Simulation summary

α-cristobalite SiO2(101) slab with single (Q3) silanols at a coverage of 4.9 nm⁻², Hf atom (in Cl2HHfSe; bonded to 2 Cl and Se, and to 2 O of the surface) of the adsorbed product of the step O-HfCl3* + H2Se → O-HfCl2(SeH)* + HCl (earlier: HfCl4 binds at O-H and loses Cl as HCl), coverage = 0.61/nm2 by r2SCAN ΔSCF on r2SCAN+rVV10 geometries (remark: not checked against measurements; the product may have lower forms; less sure for a transition metal in a compound) -> core-level Hf 4f7/2 binding-energy shift (relative to Hf bonded to 4 Cl in gaseous HfCl4) -1.34 eV, initial-state part of the Hf 4f7/2 shift (relative to Hf bonded to 4 Cl in gaseous HfCl4) -0.57 eV, final-state (screening) part of the Hf 4f7/2 shift (relative to Hf bonded to 4 Cl in gaseous HfCl4) -0.77 eV
bare m-HfO2(001) surface, surface Hf atom (bonded to 4 O, and to C of the adsorbate; 0.8 Å below the adsorbate-free surface's top heavy atom) beside reacted AlMe3 (split into C2H6Al (on Hf and O) and CH3 (on Hf)), coverage = 0.95/nm2 by HSE06 ΔSCF on r2SCAN+rVV10 geometries (remark: its lab check passed, but had no case like this; the surface is metastable, as it has a lower form; other products may be lower; less sure for a transition metal in a compound) -> core-level Hf 4f7/2 binding-energy shift (relative to the substrate's own line) -0.38 eV
clean anatase TiO2(101), Hf atom (in Cl3Hf; bonded to 3 Cl, and to 3 O of the surface) of the adsorbed product of the step HfCl4 → HfCl3* + Cl*, coverage = 0.86/nm2 by PBEsol ΔSCF on r2SCAN+rVV10 geometries (remark: not checked against measurements; the product may have lower forms; less sure for a transition metal in a compound) -> core-level Hf 4f7/2 binding-energy shift (relative to Hf bonded to 4 Cl in gaseous HfCl4) -1.82 eV
(2×1)-reconstructed Si(100) surface with each dimer atom capped by one Cl, Hf atom (in F4Hf; bonded to 4 F, and to Cl of the surface) of reacted HfF4 (turned into ClF4Hf (with Cl from the slab, on Si)), coverage = 0.85/nm2 by r2SCAN ΔSCF on r2SCAN+rVV10 geometries (remark: not checked against measurements; other products may be lower; less sure, as electrons probably drifted into a level that the hole pulls down; less sure for a transition metal in a compound) -> core-level Hf 4f7/2 binding-energy shift (relative to Hf bonded to 4 F in gaseous HfF4) -2.26 eV, final-state (screening) part of the Hf 4f7/2 shift (relative to Hf bonded to 4 F in gaseous HfF4) -2.04 eV
1 ML H(fcc)/Ru(0001), Hf atom (in C11H24HfN3, which has no bond to the surface; bonded to 3 N and 5 C) of reacted HfCp(NMe2)3 (turned into C11H24HfN3 (with H from the slab, with no bond to the surface)), coverage = 0.99/nm2 by PBEsol ΔSCF on r2SCAN+rVV10 geometries (remark: not checked against measurements; other products may be lower; the hole is probably overscreened in this small cell; a charge-transfer final state, so the main line may lie higher; less sure for a transition metal in a compound) -> core-level Hf 4f7/2 binding-energy shift (relative to Hf bonded to 3 N and 5 C in gaseous HfCp(NMe2)3, after adding the adsorbate-free surface's work function) 1.09 eV
bare (110) face of RuAl, Hf atom (in C11H22HfN3; bonded to 3 N and C, and to Ru and Al of the surface) of reacted HfCp(NMe2)3 (split into C11H22HfN3 (on Al and Ru) and H (on Ru)), coverage = 1.00/nm2 by r2SCAN ΔSCF on r2SCAN+rVV10 geometries (remark: not checked against measurements; other products may be lower; less sure for a transition metal in a compound) -> core-level Hf 4f7/2 binding-energy shift (relative to Hf bonded to 3 N and 5 C in gaseous HfCp(NMe2)3, after adding the adsorbate-free surface's work function) -0.48 eV, initial-state part of the Hf 4f7/2 shift (relative to Hf bonded to 3 N and 5 C in gaseous HfCp(NMe2)3, after adding the adsorbate-free surface's work function) 1.47 eV, final-state (screening) part of the Hf 4f7/2 shift (relative to Hf bonded to 3 N and 5 C in gaseous HfCp(NMe2)3, after adding the adsorbate-free surface's work function) -1.95 eV
(0001) surface of β-Si3N4 with NH2 and NH coverages of 6.0 and 6.0 nm⁻², Hf atom (in C2H10HfN3; bonded to 3 N, and to 3 N of the surface) of the adsorbed product of the step N-Hf(NH2)(NMe2)2* + NH3 → N-Hf(NH2)2(NMe2)* + HNMe2 (earlier: Hf(NMe2)4 binds at N-H and loses NMe2 as HNMe2, then NH3 replaces the grafted group's NMe2 with NH2, releasing HNMe2), coverage = 0.67/nm2 by r2SCAN ΔSCF on r2SCAN+rVV10 geometries (remark: not checked against measurements; the product may have lower forms; less sure for a transition metal in a compound) -> core-level Hf 4f7/2 binding-energy shift (relative to Hf bonded to 4 N in gaseous Hf(NMe2)4) -0.99 eV, initial-state part of the Hf 4f7/2 shift (relative to Hf bonded to 4 N in gaseous Hf(NMe2)4) -0.29 eV, final-state (screening) part of the Hf 4f7/2 shift (relative to Hf bonded to 4 N in gaseous Hf(NMe2)4) -0.70 eV
OH-terminated 4H-SiC(0001) (one OH per surface Si atom), Hf atom (in Cl3Hf; bonded to 3 Cl, and to 3 O of the surface) of the adsorbed product of the step O-H* + HfCl4 → O-HfCl3* + HCl, coverage = 1.02/nm2 by r2SCAN ΔSCF on r2SCAN+rVV10 geometries (remark: not checked against measurements; an idealized termination; the product may have lower forms; less sure for a transition metal in a compound) -> core-level Hf 4f7/2 binding-energy shift (relative to Hf bonded to 4 Cl in gaseous HfCl4) -2.49 eV, initial-state part of the Hf 4f7/2 shift (relative to Hf bonded to 4 Cl in gaseous HfCl4) -1.29 eV, final-state (screening) part of the Hf 4f7/2 shift (relative to Hf bonded to 4 Cl in gaseous HfCl4) -1.20 eV
Ge(100)-(2×1), with one H on each dimer atom, Hf atom (in C6H18HfN3; bonded to 3 N, and to Ge of the surface) of the adsorbed product of the step Ge-H* + Hf(NMe2)4 → Ge-Hf(NMe2)3* + HNMe2, coverage 0.78 per nm² by r2SCAN ΔSCF on r2SCAN+rVV10 geometries (remark: not checked against measurements; the product may have lower forms; less sure, as electrons probably drifted into a level that the hole pulls down; less sure for a transition metal in a compound) -> core-level Hf 4f7/2 binding-energy shift (relative to Hf bonded to 4 N in gaseous Hf(NMe2)4) -0.15 eV, final-state (screening) part of the Hf 4f7/2 shift (relative to Hf bonded to 4 N in gaseous Hf(NMe2)4) -1.48 eV
bare (0001) surface of α-Al2O3, Hf atom (in C9H24HfN3; bonded to 3 N, and to 3 O of the surface) of the adsorbed product of the step Hf(NEtMe)4 → Hf(NEtMe)3* + NEtMe*, coverage = 0.73/nm2 by r2SCAN ΔSCF on r2SCAN+rVV10 geometries (remark: not checked against measurements; the product may have lower forms; less sure, as electrons probably drifted into a level that the hole pulls down; less sure for a transition metal in a compound) -> core-level Hf 4f7/2 binding-energy shift (relative to Hf bonded to 4 N in gaseous Hf(NEtMe)4) 1.52 eV, final-state (screening) part of the Hf 4f7/2 shift (relative to Hf bonded to 4 N in gaseous Hf(NEtMe)4) -0.70 eV